| formula | symmetry | system | functional | remark | result |
|---|---|---|---|---|---|
| AlCrHfRu | No. 216 | neutral point defect Hf_{Ru}, 32-atom cell | DFT (LDA) | - | net μ_spin per cell 20 μ_B; maximum local spin moment 2.520 μ_B |
| Cd3HgSe4 | No. 6 | neutral point defect V_{Se} (site 3 of 4), 32-atom cell | BEEF-vdW | - | calculated largest energy gap near the Fermi level 1.126 eV; calculated E_LUMO − E_HOMO 1.126 eV |
| GeMg4O8Si | No. 216 | - | DD-r2SCANH | - | calculated band-gap energy 7.81 eV |
| Co4Ni3 | P63/m | (0001) surface, 5.9 Å film | HSEsol | doubtful: it includes the strain energy of another functional's geometry | surface energy per unit area 1.93 J/m2 |